Calculated properties

Interstitial N in HfB2 in P6/mmm (most stable site, N next to 2 B, N taken from NH3 with release of H2) was studied in RPBE on rescaled r²SCAN geometries (remark: not checked against measurements), where its dissolution energy neglecting zero-point vibrations equals 4.79 eV and its solution energy with zero-point vibrational energy (ZPVE) evaluated at the r2SCAN level equals 4.41 eV. Within DFT-HSE06, niobium incorporated on the zirconium sublattice complexed with magnesium incorporated on the zirconium sublattice in monoclinic ZrO₂ (charge -2, spin 1/2, about C1 symmetry, nucleus: Mg with 6 O at 2.04 to 2.28 Å, part of the defect, 3.16 Å from the atom with the most spin) is found to have a ²⁵Mg quadrupolar coupling constant CQ of 3.54 MHz, a nuclear quadrupole coupling asymmetry η of 0.26, a spin-up minus spin-down electron count in the atom's Voronoi cell of 0.001 electrons and a net s-electron spin within the atom's projector augmented-wave sphere of 0.001 electrons. The recoil ejection of Cl from the surface of initially bare cubic TaN(100), then modified (N replaced by 3 Cl: 2.6 per nm²) (kick along the outward normal to the Cl atom, which has 1 Cl-Ta bond to the surface and is outermost, 0.77 nm² cell at 0 K) was studied in DFT-r2SCAN, where its Cl–Ta bond length to the surface before the recoil equals 2.33 Å, its initial Bader charge of the Cl recoil atom equals -0.57 e and its average net atomic charge (Bader) per Ta atom bonded to it before the recoil is applied equals 2.06 e. a substitutional Nb atom in the top layer of Mo(100) was studied in rev-vdW-DF2 (remark: this method missed its lab check on pure metals; a whole plane shifted sideways, so it may depend on the slab's size), where its substitutional formation energy E_form (Nb supplied by solid niobium, Mo removed to solid molybdenum) equals -0.50 eV and its segregation energy relative to the equivalent site 4.6 Å below the surface (negative if this site is favored) equals -0.29 eV. Within LAK on r²SCAN geometries, an In atom (bonded to 5 O; 3.19 Å from the defect) at an O vacancy holding two H (charge +2; as one H on metal and a hydroxyl; the missing O was bonded to 2 In and 2 Zn; nearest metals Zn at 2.2 Å, In at 2.2 Å, Zn at 2.3 Å, In at 2.6 Å and In at 2.9 Å) in In-Zn-O in the amorphous phase (In:Zn at. ratio 2:1) (remark: such values missed their lab check, which had only other elements; a learned potential made the glass; includes a lasting rearrangement of the glass) is found to have a ¹¹⁵In quadrupolar coupling constant C_Q of 222 MHz. gaseous TaF5(CO) (name: carbonylpentafluorotantalum) was studied in binary-encounter-Bethe (BEB) theory on G0W0 levels//ωB97X-D3(BJ) (remark: not checked against measurements), where its total electron-impact ionization cross section at 15 eV equals 0.0118 Å², its total electron-impact ionization cross section at 20 eV equals 1.56 Å², its total electron-impact ionization cross section at 30 eV equals 5.31 Å², its total electron-impact ionization cross section at 50 eV equals 9.38 Å², its total electron-impact ionization cross section at 70 eV equals 11.2 Å² and its total electron-impact ionization cross section at 100 eV equals 12.1 Å². AsH₃ adsorbed on fluorinated anatase TiO₂(101), with 5.2 terminal F and 5.2 bridging F per nm² (coverage 0.86 per nm², intact) was studied in rev-vdW-DF2//r²SCAN+rVV10 (remark: not checked against measurements), where its adsorption energy, negative when adsorption is favourable equals -0.17 eV. Within r²SCAN+rVV10, GaMe3 adsorbed on AlN(10-10), with one F on each top Al and one H on each top N (coverage 1.08 per nm², intact) is found to have a shortest bond length between an Ga atom of the adsorbate and an F atom of the surface of 2.36 Å and a largest change in gallium-carbon bond length on adsorption of 0.014 Å. Mn on B's site in BN in F-43m was studied in G₀W₀@r²SCAN + r²SCAN relaxation energies (remark: less sure for a partly filled d or f shell; the host's gap may be too narrow; a doubtful quasiparticle; not converged with the cell's size; not checked against measurements), where its (0/+) CTL above the VBM equals 2.59 eV. Within r²SCAN+rVV10, the etch step ClF3(g) → ClF2 (on a further N) + F (on the site's own Si), with none of the surface's bonds parted (the first reaction of ClF3 near the Si-N back bond of (*N)SiF3; once the site has reacted with 2 HF) on a-Si₃N₄ (4.3 F nm⁻², 4.3 NH nm⁻²) (at a site with one Si that starts bonded to F at 1.57, F at 1.58, F at 1.58 and N at 1.67 Å, 1.16 nm² cell) (remark: one patch of a glass that a learned potential made; one site of one small amorphous model; the surface is metastable, as it has a lower form; so low a frequency is only rough) is found to have a lower limit on the imaginary-mode frequency νi at the saddle point of 112 cm⁻¹. Interstitial iron in HfSiO₄ in I4₁/amd (in the growth that favours it most, with chemical potentials relative to the elements of 0 eV for Fe) was studied in r²SCAN with HSE06 band edges (remark: a lower state may be missing; not checked against measurements), where its E_f(q = +2, EF = E_VBM) equals -3.26 eV, its E_f(q = +1, EF = E_VBM) equals 0.29 eV, its E_f(q = 0, EF = E_VBM) equals 5.45 eV, its E_f(q = -1, EF = E_VBM) equals 11.12 eV, its E_f(q = -2, EF = E_VBM) equals 16.93 eV and its energy of defect formation with the Fermi level at the gap centre equals 3.91 eV. Within r²SCAN ΔSCF on r²SCAN+rVV10 geometries, a C atom (in C9H24HfN3; bonded to 3 H and N; one of 3 alike) of the adsorbed product of the step N-H* + Hf(NEtMe)4 → N-Hf(NEtMe)3* + HNEtMe on (NH₂ + H)/Si(100)-(2×1) (one pair per dimer, all NH₂ on one side of the row) (coverage 0.85 per nm²) (remark: not checked against measurements; the product may have lower forms) is found to have a C 1s core-level shift (CLS) vs. C bonded to 3 H and N in gas-phase TEMAH, averaged over 4 such atoms of -1.15 eV, an initial-state C 1s binding energy shift vs. C bonded to 3 H and N in gas-phase Hf(NEtMe)4, mean of 4 such atoms of -0.16 eV and a ΔEFS for C 1s relative to C bonded to 3 H and N in gaseous Hf(NEtMe)4, mean of 4 such atoms of -0.99 eV.